Computed values

Crystal & Symmetry & System & Functional & Remark & Lowest optical-branch frequency at the BZ center (negative for an imaginary mode) [cm-1] \\
\hline
Mn3Co13 & Cmm2 & - & MACE-MPA-0 (machine-learned potential) & - & 95.13 \\
strontium iridium silicide (SrIr$_{2}$Si$_{2}$) & I4/mmm & - & PBEsol & - & 132.6 \\
Ag$_{9}$Au intermetallic & Pmmm & - & GFN1-xTB (tight binding) & - & 26.36 \\
Ag$_{6}$Pd intermetallic & R$\bar{3}$ & - & MACE-MPA-0 (machine-learned potential) & - & 82.61 \\
AsCCuS & R3m & - & PBEsol & - & -66.44 \\
barium gadolinium selenide (BaGd$_{2}$Se$_{3}$) & P$\bar{3}$m1 & - & PET-OMat-S (machine-learned potential) & not the ground state & 71.86 \\
CoPd$_{2}$Cu$_{4}$ intermetallic & R3m & - & MACE-MPA-0 (machine-learned potential) & - & 46.12 \\
In4GaPAs4 & Imm2 & - & SevenNet-0 (machine-learned potential) & - & 47.20 \\
CoNi$_{2}$Cu$_{2}$ intermetallic & P$\bar{3}$m1 & - & MACE-MPA-0 (machine-learned potential) & - & 75.15 \\
ordered GeS$_{0.2}$Te$_{0.8}$ & R$\bar{3}$m & - & SevenNet-l3i5 (machine-learned potential) & - & -102.7 \\
Ag$_{7}$Cu$_{2}$Sn$_{3}$ intermetallic & P3m1 & - & PET-OMat-S (machine-learned potential) & - & 10.40 \\
calcium strontium rhodium oxide (CaSr$_{2}$RhO$_{5}$) & Immm & - & PET-MAD-S 1.6 (machine-learned potential) & - & -124.3 \\
calcium palladium silicide (CaPdSi$_{3}$) & Cmmm & - & PET-OMat-S (machine-learned potential) & - & -137.5 \\
YPd$_{2}$Mg$_{3}$ intermetallic & P6/mmm & - & MACE-MPA-0 (machine-learned potential) & - & 57.53 \\
cadmium tin copper oxide (Cd$_{2}$SnCuO$_{4}$) & Imm2 & - & MACE-MPA-0 (machine-learned potential) & - & 46.96 \\
Ac2OH4 & R-3m & - & SevenNet-0 (machine-learned potential) & - & 52.01 \\
barium lanthanum oxide (Ba$_{2}$La$_{2}$O$_{5}$) & P4/mmm & - & MACE-MPA-0 (machine-learned potential) & - & -138.1 \\
LaHfNO2 & Pmma & - & MACE-MPA-0 (machine-learned potential) & - & -222.1 \\
MnRu$_{2}$In$_{3}$ intermetallic & P4/mmm & - & PBEsol & - & 84.65 \\
MgCl2 & - & sheet & r2SCAN & - & 156.7 \\
strontium calcium rhodium sulfide (Sr$_{2}$CaRhS$_{6}$) & P2$_{1}$/c & - & PET-OMat-S (machine-learned potential) & - & 48.48 \\
scandium indium tin carbide (Sc$_{4}$InSnC$_{2}$) & P$\bar{6}$m2 & - & PET-OMAD-S (machine-learned potential) & - & 53.56 \\
HfSi5N8 & F-43m & - & SevenNet-0+D3(BJ) (machine-learned potential) & - & 179.5 \\
CaAgBi intermetallic & P4/nmm & - & PET-OMat-S (machine-learned potential) & - & 38.98 \\